Calculated properties

Compound, Symmetry, Case, Theory, Remark, Result
Co₂NiMgC, #123, -, SevenNet-0 (machine-learned potential), -, volume 10.9 Å³ per atom
MoCo₂, #71, -, r2SCAN meta-GGA, doubtful, volume 12.3 Å³ per atom
ScZr4TiSi4, P4/m, -, HISS+SOC, -, "near-Fermi-level density of states (DOS, window half-width ≈ 0.2 eV) 0.549 states/eV per atom"
GaAl₅SbAs₅, #156, "-4.5% equibiaxial strain in (0001), other strain components zero", WC, -, total energy per atom referenced to zero strain 56.48 meV/atom; mean in-plane stress σ_∥ (positive = tensile) -9.169 GPa
Sc₂PdCu, #123, -, PET-OMAD-S (machine-learned potential), -, volume 17.0 Å³ per atom
TlBi, P4/mmm, -, r2SCAN meta-GGA, doubtful: it relaxed to a cell whose proportions differ from the given one's by over 8%, volume 31.8 Å³ per atom
Sc₄HfZrCo₆, #139, -, r2SCAN meta-GGA, -, "near-Fermi-level density of states (DOS, window half-width ≈ 0.4 eV) 0.392 states/eV per atom; near-E_F spin polarization 37.45 %; largest single-site spin moment (m_max) 1.171 μ_B"
Mg2Zn2STe3, Pm, -, DFT (PBEsol), -, theoretical lowest direct band-gap energy E_dir 0.531 eV